DFT results

With DFT (PBEsol), we obtain for MgBi2O6 (P-31m) a formation energy of -1.17 eV per atom.
With DFT (PBEsol), we obtain for Co5In2Ni (R3m) (biaxially strained by -2% in the (10-10) plane) a density of states within about 0.2 eV of the Fermi level of 1.077 states/eV per atom, a spin polarisation near the Fermi level of -63.97 %, a largest spin moment on one atom of 1.868 μB, an energy relative to the unstrained cell of 7.056 meV/atom and a mean in-plane stress, positive in tension of -4.228 GPa.
With r2SCAN meta-GGA, we obtain for In2Ni3Se2 (R-3m) (under biaxial strain of +2% in the (0001) plane, other dimensions fixed) a mean distance to the nearest neighbour of 2.425 Å, a shortest distance from Ni to its first shell of neighbours of 2.272 Å and a longest distance from Ni to its first shell of neighbours of 2.272 Å.
Calculations on La5TiSe4 (I4/m) with r2SCAN meta-GGA yield a net magnetic moment of 0.58 μB per atom.
With HSE06 hybrid DFT, we obtain for BrFeO2 (C2/m) a net magnetic moment of 0.00 μB per atom.
With DD-RSH-CAM, we obtain for Ba2I6Sr (P-62m) (-1.6% uniaxial strain parallel to [11-20]) a theoretical smallest direct gap of 4.493 eV.
With BEEF-vdW, we obtain for Ag2InLa4Zn (R-3m) a volume of 29.2 Å³ per atom.
Calculations on Hf2RuPdP2 (Ama2) with LAK yield a hole mass (harmonic mean over directions) of 0.390 m_e.
Calculations on HgLiTe2Tl (I-4m2) with DFT-LDA yield a mean electron effective mass of 0.42 electron masses.
Calculations on CdTiGa2 (P4/mmm) with TM yield a density of states within about 0.2 eV of the Fermi level of 0.336 states/eV per atom and a mean Fermi velocity of 6.290 10⁵ m/s.
Calculations on NiRu (Pm-3m) with DFT (PBEsol) (remark: doubtful: the cell is unstable against strain in DFT) yield an elastic constant C11 of 252.7 GPa, an elastic constant C12 of 301.7 GPa and an elastic constant C44 of 211.2 GPa.
Calculations on Cs2GeBr4 (I4/mmm) with DFT-LDA (remark: doubtful: it includes the strain energy of another functional's geometry) yield a formation energy of -1.58 eV per atom.
Calculations on CuScTi (P4/nmm) with PET-OMat-S (machine-learned potential) yield a shear modulus (Hill average) of 42.18 GPa, a Young's modulus (Hill average) of 109.7 GPa, an elastic constant C11 of 139.6 GPa, an elastic constant C12 of 50.53 GPa, an elastic constant C13 of 76.06 GPa and an elastic constant C33 of 140.8 GPa.
With r2SCAN meta-GGA, we obtain for an ultrathin sheet of magnesium diiodide a theoretical band gap of 4.27 eV.
Calculations on AgMg2Ni (Fm-3m) with MACE-MPA-0 (machine-learned potential) yield a bulk modulus of 69 GPa.
With PET-OMAD-S (machine-learned potential), we obtain for Sr4CaCd (P4/mmm) a lowest optical phonon at the zone centre (negative if imaginary) of 38.37 cm⁻¹.